Simulation summary

Within r2SCAN+U, trigonal CoNaIO₆ (space group No. 149) is found to have a volume of 12.2 Å³ per atom.
monoclinic Pd₂MnF₆ (space group No. 4) was studied in r2SCAN+U, where its volume equals 13.7 Å³ per atom.
Within diffusion Monte Carlo on cohesion (with LDA's fixed nodes), anti-Ruddlesden–Popper Ca₄As₂O is found to have a cohesive energy by diffusion Monte Carlo of 4.17 eV per atom.
trigonal NiO (space group No. 164) was studied in r2SCAN+U, where its net moment equals 0.00 μB per atom.
tetragonal ScLiS₂ (space group No. 141) was studied in r2SCAN, where its calculated band gap equals 1.66 eV.
cubic AlF₃ (space group No. 213) was studied in r2SCAN, where its density equals 2.84 g/cm³, its energy above competing phases equals 144 meV/atom and its cohesive energy equals 5.28 eV/atom. In the lab, AlF3 (R-3c) shows a cohesive energy of 2067.5 kJ/mol (298.15 K, enthalpy of atomisation at 298 K). In the lab, AlF3 (trigonal, R-3c) shows a density of 3.1 g/cm³.
Within r2SCAN, cubic NiCaGe (space group No. 198) is found to have a net moment of 0.00 μB per atom.
tetragonal La₂O₆S (space group No. 121) was studied in PBE, where its calculated least direct gap equals 4.89 eV. In experiments on La2O6S (monoclinic, C2/c), the band gap is 5.3 eV.
Ba2LuTaO6 (space group Fm-3m) was studied in DD-r2SCANH with spin-orbit coupling, where its excess of the least direct gap over the band gap by DD-r2SCANH equals 0.00 eV.
Within PBE, monoclinic In₂ZnS₄ (space group No. 12) is found to have a net moment of 0.00 μB per atom.
KCoCl3 (space group Pnma) was studied in r2SCAN+U+rVV10, where its density equals 3.01 g/cm³ and its energy above competing phases equals 25 meV/atom.
Within PBEsol, Sc8ZrTe (space group Cmc21) is found to have a volume of 23.2 Å³ per atom.